r2SCAN molecular dynamics gives the recoil ejection of Re from the surface of clean (0001)-oriented rhenium surface (outermost rhenium atom, bonded to 9 Re neighbors in the surface, launched outward along the normal with 11.34 eV, 0.79 nm² surface cell at 0 K, one trajectory) a gain in potential energy (at 15.95 fs) of 1.25 eV, a gain in potential energy (at 33.37 fs) of 3.00 eV, a gain in potential energy (at 49.44 fs) of 4.56 eV, a gain in potential energy (at 71.63 fs) of 6.38 eV, a gain in potential energy (at 98.39 fs) of 8.00 eV and a gain in potential energy (at 125.72 fs) of 9.11 eV. RPBE//rev-vdW-DF2 gives the reaction chain-C6* → 2 CCC* on Al/Ni-terminated NiAl(110) (chain-C6: a chain of bare carbon atoms) (remark: not checked against measurements) a reaction energy (each species adsorbed separately) of 0.95 eV. HSE06-D3(BJ)//r2SCAN+rVV10 predicts that the reaction Ru(PhEt)(Et-chd·H)* + H2 → RuH(PhEt)* + Et-chd·H2 on a-SiO₂ (OH coverage 4.1 nm⁻²) after O-H(surf) + Ru(PhEt)(Et-chd)(g) → O-Ru(PhEt)(Et-chd·H)(surf) (A = 1.45 nm² per cell) (remark: not checked against measurements; one patch of a glass that a learned potential made; the precursor's own reaction is doubtful; the slab has a lower form) has a reaction energy (from the separated reactants to the adsorbed products) of -0.64 eV, a reaction energy (from the separated reactants to the separated products) of 0.12 eV and a desorption energy of the gaseous product of 0.75 eV. PBE0-D3(BJ)//ωB97X-D3(BJ) predicts that the gas-phase dissociative electron attachment e⁻ + GaMe2(vinyl) → GaMe(vinyl)⁻ + CH3 (remark: not checked against measurements) has a thermochemical threshold energy at 0 K of 2.12 eV. RPBE molecular dynamics gives one impact of a neutral 5 eV O atom on bare monoclinic HfO₂(1̄11) slab (incident along the normal, aimed at a point 0.1 Å from the highest Hf atom, on a line that passes 1.69 Å from O at the top and 0.10 Å from Hf 0.9 Å below the top, slab at 0 K) (remark: not checked against measurements; one trajectory, not a mean) a greatest depth of the O (below the host's highest atom, negative above it) of -0.60 Å and a greatest recoil energy of any of the slab's atoms of 1.49 eV. rev-vdW-DF2//r2SCAN+rVV10 gives the etch step (*Ge)GeF3 + HF(g) → *GeH + GeF4(g) (HF breaking the last Ge-Ge back bond; once the site has reacted with 2 HF) on Ge(100)-(2×1):H with one H per dimer atom (simulation cell of 1.28 nm²) (remark: r2SCAN+rVV10 missed its lab check on barriers; a lower path may exist) an activation barrier (from the adsorbed state) of 2.01 eV and a transition-state energy (relative to the separated reactants) of 1.62 eV. a collision-limit estimate on CCSD(T)//PBE0-D3(BJ) gives the gas-phase reaction GaCl2(OtBu) → GaCl2 + OtBu (remark: not checked against measurements) a log10 of an upper bound on the high-pressure rate constant in s⁻¹ (200 °C) of -22.4, a log10 of an upper bound on the high-pressure rate constant in s⁻¹ (300 °C) of -15.0 and a log10 of an upper bound on the high-pressure rate constant in s⁻¹ (400 °C) of -9.8. ωB97X-D3(BJ) predicts that the gas-phase reaction Hf(N(CH3)2)3Cp + HOSiH2OSiH2OH → Hf(OSiH2OSiH2OH)(N(CH3)2)3 + CpH (second reactant: a molecular model of a pair of neighbouring silanols; surface modeled: silica) has a H-C distance (new bond in the second product) of 1.11 Å and a H-C Mayer bond order (new bond in the second product) of 0.92. HSE06-D3(BJ)//r2SCAN+rVV10 predicts that the reaction CH3O3S* + H2O → MeSO3H + OH* at a full inhibitor layer of methanesulfonic acid (bound by MeSO3H + NH2* → CH3SO3* + NH3; 3.4 per nm²) on amorphous Si₃N₄ surface with 4.3 NH₂ nm⁻² and 4.3 NH nm⁻² (A = 1.16 nm² per cell) (remark: r2SCAN+rVV10 missed its lab check on layers' densities and losses; its edge-sharing tetrahedra may be unusually reactive; one patch of a glass that a learned potential made; the slab has a lower form) has an activation barrier (from the adsorbed state) of 1.73 eV, a transition-state energy (relative to the separated reactants) of 1.17 eV, a reaction energy (from the separated reactants to the adsorbed products) of -0.45 eV, a reaction energy (from the separated reactants to the separated products) of 0.86 eV, a reaction energy (from the separated reactants to the separated products, with the surface annealed) of 0.69 eV and a desorption energy of the gaseous product of 1.31 eV. DFT (r2SCAN) gives a Ga atom (bonded to 4 O; 2.62 Å from the defect) at an O vacancy (charge 0; the missing O was bonded to 2 In, 1 Ga and 1 Zn; nearest metals In at 1.7 Å, Zn at 1.9 Å, In at 2.5 Å, Ga at 2.6 Å and Zn at 3.5 Å) in In-Ga-Zn oxide (amorphous, 4:2:3 metal atomic ratio) (remark: such values missed their lab check; a learned potential made the glass; it may ionize in a larger cell; the sign means little, as η is near 1) a quadrupole coupling C_Q of ⁷¹Ga of 26.7 MHz and a field-gradient asymmetry η of 0.95. r2SCAN+rVV10 gives a surface Ir atom (bonded to 9 Ir, and to F of the adsorbate; level with the adsorbate-free surface's top heavy atom; one of 3 alike) beside the adsorbed product of the step MoF6 → MoF5* + F* on bare (111)-oriented iridium surface (adsorption density 0.98 nm⁻²) (remark: the product may have lower forms) a shortest bond length Ir-Ir of 2.67 Å, a longest bond length Ir-Ir of 2.74 Å and a bond length Ir-F (to the adsorbate) of 2.10 Å. DFT (r2SCAN) predicts that hexagonal SiC (space group P6₃mc, No. 186) (polytype 4H, tensile axis [101̄1], other σij = 0) has a volume change (at 15% tensile strain) of 10.8 %, a volume change (at 17.5% tensile strain) of 12.6 %, a volume change (at 19.1% tensile strain) of 13.9 % and a volume change (at 20% tensile strain) of 14.6 %. HSE06 (relaxed in HSE06) gives a substitutional chlorine impurity (Cl_O) in an amorphous oxide of In and Zn in the atomic ratio 2:1 (O site with original O–In bond lengths of 2.07, 2.15, 2.23 and 2.52 Å, EF at the CBM, referenced to ½Cl₂ and ½O₂) (remark: a learned potential made the glass; not checked against measurements; one site in one model; the ion has left its site, so it's more like an interstitial near a neutral vacancy; includes a lasting rearrangement of the glass) a formation energy (charge -1) of 2.85 eV. LAK + Boltzmann transport with a constant mean free path gives Ba2Nb5O9 (space group P4/mmm) (r2SCAN structure) (remark: the same calculation in r2SCAN missed its lab check; so anisotropic that a polycrystal's value can lie far from the mean) an apparent carrier density from the size of the mean Hall coefficient at 295 K of 1.80 ×10²² cm⁻³ and a Hall mobility at 295 K per nm of mean free path of 1.12 cm²/(V s). r2SCAN+rVV10 predicts that single W atom on S-deficient freestanding monolayer 1H-MoS₂, two neighbouring S atoms removed from the top surface (adsorbed from below) (remark: this method missed its lab check) has a height above the sheet's mid-plane of -2.16 Å. CCSD(T)//ωB97X-D3(BJ) predicts that the gas-phase dissociation Si(nPr)F3 → Si(nPr)F2 + F (remark: not checked against measurements) has a bond dissociation energy at 0 K of 7.12 eV. PBE0-D3(BJ)//ωB97X-D3(BJ) predicts that the gas-phase dissociative ionization e⁻ + SiH(NHMe) → SiH + NHMe⁺ (rearranged) + 2 e⁻ (remark: not checked against measurements) has a thermochemical threshold energy at 0 K of 10.28 eV. a mean-field microkinetic model on rev-vdW-DF2 (worse than guessing on published processes) gives the Ru(dmbd)(CO)₃/purge/NH₃/purge/H₂/purge sequence for thermal ALD of Ru on Ru(0001) (doses: 10 Pa for 2 s then 100 Pa for 10 s then 100 Pa for 10 s, with 5 s purges, dmbd: 2,3-dimethylbutadiene) (remark: this model missed its lab check; the model has no sink for the precursor's carbon, so any that stays limits growth; self-limited growth, with solid C favoured) a net Ru growth per cycle (300 °C) of 1.3 atoms/nm² and a net Ru growth per cycle (400 °C) of 2.2 atoms/nm². r2SCAN+rVV10//PBE0-D3(BJ) predicts that the gas-phase reaction Zr(CH3O)(MeCp)2(CH3) → Zr(CH3O)(MeCp)2 + CH3 (remark: not checked against measurements) has a reaction enthalpy at 298 K of 229.9 kJ/mol. ωB97M-V without VV10//ωB97X-D3(BJ) gives gaseous SiCl2(NCMe) (name: (acetonitrile)dichlorosilicon) a dipole moment of 8.64 D. PBEsol on HSE06 geometries gives a vacancy on the P sublattice (V_P) in gallium phosphide (GaP) (charge 0, spin 1/2, about Cs symmetry, nucleus: P with 4 Ga at 2.35 to 2.37 Å, 2.36 Å from the atom with the most spin, mean of 2 alike) (remark: this charge is never the stable one; the isotropic part lacks core polarization; in a test radical the isotropic part was over 25% off the all-electron value) an isotropic ³¹P hyperfine coupling a of 49.3 MHz and an axial ³¹P hyperfine coupling b (A∥ = a + 2b) of 10.8 MHz. DFT (r2SCAN) gives diffusion of the Si self-interstitial in bulk C11b MoSi2 (remark: not checked against measurements) a migration barrier of 0.42 eV. r2SCAN with half a core hole gives an O atom (neighbours Ga at 1.89 Å (which has 5 O), Ga at 1.90 Å (4 O), Ga at 1.93 Å (4 O); 3.84 Å from the defect) at an O vacancy (charge +2; the missing O was bonded to 3 Ga; nearest metals Ga at 1.7 Å, Ga at 2.0 Å, Ga at 2.0 Å, Ga at 3.0 Å and Ga at 3.5 Å) in Ga₂O₃ (amorphous) (spectral broadening 1 eV, measured ZnO peak used as the energy calibration standard) (remark: not checked against measurements; a learned potential made the glass; includes a lasting rearrangement of the glass) a peak cross-section of the O K-edge absorption (1st of 3 peaks) of 1.40 Mb, a peak cross-section of the O K-edge absorption (2nd of 3 peaks) of 0.98 Mb and a peak cross-section of the O K-edge absorption (3rd of 3 peaks) of 1.03 Mb. DD-PBE0 gives a single N₂ molecule in an interstitial position in amorphous 2:1 In-Ga oxide (at a site beside a void where it rests at charge 0 as an N2 molecule, with N bonded to Ga at 2.32 Å, and N bonded to In at 2.41 Å, Fermi level at the conduction band minimum, against N2 gas) (remark: a learned potential made the glass; not checked against measurements; without dispersion; one site in one model) a formation energy (charge 0) of 2.36 eV.